With r²SCAN, we obtain for monoclinic AsGeSc4Te2 (P2/m, No. 10) an a-axis length of 6.932 Å, a lattice parameter b of 4.000 Å and a lattice constant c of 7.061 Å.
Calculations on the tetragonal CeCoGe3(100) surface (I4mm, No. 107) (film thickness 10.6 Å) with DFT-LDA (remark: doubtful) yield a near-Fermi-level density of states (DOS, window half-width ≈ 0.2 eV) of 1.862 states/eV per atom.
Calculations on the point defect Co_{Pt} in triclinic Ag2PtSr5 (P-1, No. 2) (1 in every 4 substituted) with HSE (remark: doubtful: it includes the strain energy of another functional's geometry) yield a substitutional energy of 4.2 eV.
With GW (G₀W₀@PBEsol), we obtain for orthorhombic O8SnTi3 (Immm, No. 71) a theoretical band gap of 3.3 eV.
With HSE12, we obtain for Ta substituting for Ir in D019 WIr3 (P63/mmc) (1 in 18) a near-Fermi-level density of states (DOS, window half-width ≈ 0.4 eV) of 0.377 states/eV per atom.
Calculations on a neutral Ta-on-Zr antisite in ZrTa2C3 (C2/c) (36-atom cell, from the pure elements) with r2SCAN+SOC (remark: doubtful: it includes the strain energy of another functional's geometry) yield a defect formation enthalpy ΔHf of 0.8 eV.
With GGA-PBEsol, we obtain for the point defect Cd_{Zn} (site 3 of 6) in triclinic ordered ZnS0.125Se0.875 (P1, No. 1) (1 in every 24 substituted) a theoretical largest energy gap near the Fermi level of 1.291 eV and a theoretical energy gap between occupied and unoccupied states of 1.291 eV.
Calculations on a (110)-oriented film of AuMgSr2 (slab thickness of about 8 Å, indexed in the ordered cell, Au atoms nearest the surface replaced with Ag) with v2-sregTM (remark: doubtful) yield a near-Fermi-level density of states (DOS, window half-width ≈ 0.2 eV) of 0.910 states/eV per atom.
With r²SCAN, we obtain for monoclinic Au10NbV (C2/m, No. 12) (remark: not the ground state; doubtful: the cells may be in different spin or electronic states, so their differences needn't come from the stated change) a ΔH_mix relative to NbAu5 (Cmmm) and VAu5 (Cmmm) of -4.410 meV per atom.
With r²SCAN, we obtain for the point defect Au_{Ni} in orthorhombic Al6CoCu3Ni2 (Cmmm, No. 65) (1 in every 4 substituted) (remark: doubtful) a total spin magnetic moment of the cell of 1.562 μB and a largest local spin magnetic moment μ_spin of 0.943 μB.
Calculations on the point defect F_{S} (site 1 of 3) in monoclinic MoS3SeTa (Cm, No. 8) (1 in every 18 substituted) with r2SCAN+D3(BJ) yield a near-Fermi-level density of states (DOS, window half-width ≈ 0.4 eV) of 0.429 states/eV per atom.
Calculations on hexagonal PdSrTe (P-6m2, No. 187) with PET-MAD-S 1.6 (machine-learned potential) yield an incompressibility of 60 GPa.
Calculations on the point defect Pd_{Ir} in tetragonal IrO2 (iridium oxide) (P4_2/mnm, No. 136) (1 in every 8 substituted) with r²SCAN (remark: doubtful) yield a substitutional energy of 1.5 eV.
With GGA-PBEsol, we obtain for the (110) surface plane of tetragonal NpCl4 (neptunium tetrachloride) (I4_1/amd, No. 141) (film thickness 8.7 Å) a magnetic moment of 0.6 Bohr magnetons per atom.
Calculations on the (110) surface of BaSn2Te3 (Pmc21) (8.2 Å film) with HSE yield a theoretical min. direct gap of 1.500 eV.
With r2SCAN+D3(BJ), we obtain for a free-standing 2D crystal of tetragonal VPO5 (vanadyl phosphate) (P4/nmm, No. 129) (1-layer slab) a theoretical band gap of 2.0 eV.
Calculations on the rhombohedral CoNiPt2(11-20) surface (R-3m, No. 166) (film thickness 6.7 Å) with r²SCAN yield a surface energy σ of 2.1 J/m^2.
Calculations on rhombohedral Co5Fe3Mn3Si5 (R3m, No. 160) with r²SCAN yield a magnetic moment of 0.9 Bohr magnetons per atom.
Calculations on trigonal Ga2Pt2ScSr (P-3m1, No. 164) with N12 yield a near-Fermi-level density of states (DOS, window half-width ≈ 0.2 eV) of 0.595 states/eV per atom.
Calculations on a free-standing 2D crystal of monoclinic SSb2Te2 (Pm, No. 6) (2-layer-thick film) with HSE06+D3 (remark: doubtful) yield a directionally averaged hole effective mass (harmonic mean) of 0.888 m0.
Calculations on orthorhombic CrMnTi2Zr2 (Cmcm, No. 63) with GGA-PBEsol yield a mean Ti–neighbor distance (12 nearest neighbors) of 2.808 Å.
With HSE, we obtain for LaYbSe3 (Cmcm) (remark: 4f levels left out) a theoretical band gap of 1.2 eV.
With GAM, we obtain for tetragonal AlGa2 (P4/mmm, No. 123) (remark: doubtful: it relaxed to a cell whose proportions differ from the given one's by over 8%) a near-Fermi-level density of states (DOS, window half-width ≈ 0.2 eV) of 0.410 states/eV per atom and an average band velocity magnitude at EF of 11.25 10⁵ m/s.
Calculations on the point defect P_{Sb} (next to 3 Ni, 1 Rh and 6 Ti) in rhombohedral NiRhSb2Ti2 (R3m, No. 160) (1 in every 8 substituted) with r2SCAN+rVV10 (remark: doubtful: the cells may be in different spin or electronic states, so their differences needn't come from the stated change) yield a near-Fermi-level density of states (DOS, window half-width ≈ 0.4 eV) of 0.660 states/eV per atom.
With r²SCAN, we obtain for tetragonal Al2FeMnRh2Ti2 (P-4m2, No. 115) a near-Fermi-level density of states (DOS, window half-width ≈ 0.4 eV) of 0.447 states/eV per atom, a near-EF spin polarization of -79.49 % and a largest local spin magnetic moment μ_spin of 1.437 μB.
Calculations on the point defect Cu_{Nb} in A15 Nb3Si (1 in every 24 substituted) with HSE yield a near-Fermi-level density of states (DOS, window half-width ≈ 0.4 eV) of 0.694 states/eV per atom.
Calculations on the neutral point defect V_{As} in hexagonal AsAu2Ba2Sn (P-6m2, No. 187) (24 atoms per supercell, pure elements as reference) with GGA-PBEsol (remark: doubtful) yield a defect formation enthalpy ΔHf of 2.0 eV.
Calculations on Ta4IrCo (P4/mcc) with DFT-LDA (remark: doubtful: it includes the strain energy of another functional's geometry) yield a heat of formation of -0.3 eV/atom.
With r²SCAN, we obtain for NbVO5 (P4/nmm) an a-axis length of 6.772 Å and a lattice constant c of 4.088 Å.
With DFT-LDA, we obtain for the monoclinic BiIn3Se6(010) surface (P2_1/m, No. 11) (film thickness 6.2 Å) an E_vac − E_VBM of 5.4 eV.
Calculations on the neutral point defect Sb_{Na} in tetragonal CsNa2SbSe4 (I-42m, No. 121) (supercell of 32 atoms) with GGA-PBEsol (remark: doubtful) yield a theoretical largest energy gap near the Fermi level of 0.878 eV.
With WC, we obtain for the alpha-N2SZr2(11-20) surface (film thickness 3.6 Å) (remark: doubtful: it includes the strain energy of another functional's geometry) a surface energy σ of 1.6 J/m^2.